{"formula": "TiMo2TaS8", "sg": "P-6m2, hexagonal", "case": "substitutional iron impurity at the molybdenum site (Fe_Mo), 1 of 6 replaced", "xc": "hybrid DFT (HSE06)", "spin polarisation of the electronic states near the Fermi level [%]": -32.01, "maximum spin magnetic moment on a single atom [μ_B]": 2.575}
{"formula": "Ce2Pd2In", "sg": "P4/mbm, tetragonal", "xc": "DFT (r2SCAN)", "remark": "doubtful", "spin polarisation of the electronic states near the Fermi level [%]": 59.76}
{"formula": "Rb2LiVF6", "sg": "Fm-3m, cubic", "case": "substitutional nickel impurity at the vanadium site (Ni_V), 1 of 4 replaced", "xc": "DFT (PBEsol)", "remark": "doubtful", "spin polarisation of the electronic states near the Fermi level [%]": 100}
{"formula": "Ba2IrCuO6", "sg": "Fm-3m", "case": "Ni substituting for Cu, 1 in 4", "xc": "DFT (r2SCAN)", "spin polarisation of the electronic states near the Fermi level [%]": 2.10}
{"formula": "TaNb2MoCo12", "sg": "I4mm, tetragonal", "case": "neutral niobium vacancy (V_Nb) (site 2 of 2), 32-atom simulation cell", "xc": "DFT (r2SCAN)", "spin polarisation of the electronic states near the Fermi level [%]": -63.06, "M_tot per cell [μ_B]": 17.64, "maximum spin magnetic moment on a single atom [μ_B]": 1.327}
{"formula": "YMnNiGe2", "sg": "I-4m2", "case": "(100) surface, 6.0 Å film", "xc": "hybrid DFT (HSE06)", "remark": "doubtful", "spin polarisation of the electronic states near the Fermi level [%]": 5.57}
{"formula": "L21 MnCu2Al", "case": "(110) surface plane, 4.1 Å thick film", "xc": "DFT (r2SCAN)", "remark": "doubtful", "spin polarisation of the electronic states near the Fermi level [%]": -16.18}
{"formula": "Rh12CoNi3", "sg": "P4/mmm, tetragonal", "case": "substitutional iridium impurity at the rhodium site (Ir_Rh) (site 1 of 5), doped with 4.17% iridium", "xc": "DFT (r2SCAN)", "spin polarisation of the electronic states near the Fermi level [%]": -25.88, "M_tot per cell [μ_B]": 22.88, "maximum spin magnetic moment on a single atom [μ_B]": 2.232}
{"formula": "MgRuNi2C", "sg": "P4/mmm, tetragonal", "case": "substitutional iron impurity at the ruthenium site (Fe_Ru), 1 of 6 replaced", "xc": "DFT (r2SCAN)", "spin polarisation of the electronic states near the Fermi level [%]": 8.28, "M_tot per cell [μ_B]": 1.384, "maximum spin magnetic moment on a single atom [μ_B]": 2.203}
{"formula": "Rh4CoNi4", "sg": "I4/mmm", "case": "(110) surface, 10.8 Å film", "xc": "DFT (PBEsol)", "spin polarisation of the electronic states near the Fermi level [%]": -24.06}
{"formula": "Ru2CoCu2Al5", "sg": "P4mm", "case": "Ni substituting for Co, 1 in 4", "xc": "MS-PBEl", "spin polarisation of the electronic states near the Fermi level [%]": 0.64, "maximum spin magnetic moment on a single atom [μ_B]": 0.812}
{"formula": "D019 Ti3Sn", "case": "substitutional manganese impurity at the tin site (Mn_Sn), doped with 25% manganese", "xc": "DFT (r2SCAN)", "spin polarisation of the electronic states near the Fermi level [%]": 1.53, "M_tot per cell [μ_B]": 4.205, "maximum spin magnetic moment on a single atom [μ_B]": 4.005}